Calculated properties

Ti2RuRh (Fm-3m), (110) surface, 6.5 Å film
functional: vdW-DF3-opt1
calculated electronic band gap: 0.00 eV

monoclinic Hf2TiMoSi2 (P2_1/m), (100) slab, 13.8 Å film
functional: HSE06
calculated electronic band gap: 0.00 eV

Sc2CrF8 (C2/m), (110) surface, 5.1 Å film
functional: HISS
calculated electronic band gap: 5.98 eV

hexagonal ScIrGa (P-62m), (10-10) slab, 18.2 Å film
functional: vdW-DF-C09
calculated electronic band gap: 0.00 eV

orthorhombic BeZnTe2 (Pmc2_1), (010) slab, 7.1 Å film
functional: r2SCAN
calculated electronic band gap: 2.45 eV

rhombohedral RhCo2NiAl4 (R-3m), (10-10) slab, 3.5 Å film
functional: PBEsol+DMFT
calculated electronic band gap: 0.00 eV

tetragonal YAlSi (I4_1md), (110) slab, 5.7 Å film
functional: HSEsol
calculated electronic band gap: 0.00 eV

orthorhombic YB (Cmcm), (100) slab, 3.5 Å film
functional: HISS
calculated electronic band gap: 0.00 eV

In3GaAl2P6 (C222)
functional: HSE06
calculated electronic band gap: 2.28 eV

HfZrSe2H4 (Pm)
functional: r2SCAN0
calculated electronic band gap: 1.70 eV

trigonal VHf2S6 (P-31m)
functional: LDA
calculated electronic band gap: 0.00 eV

orthorhombic TiNb5C2As2 (Amm2)
functional: r2SCAN
calculated electronic band gap: 0.00 eV